DFT-LDA run on monoclinic Ni2PtAuBi6 (space group Pm) (remark: doubtful: it includes the strain energy of another functional's geometry) finished: energy of mixing from NiAuBi3 and NiPtBi3 in the P21/m structure = -3.806 meV/atom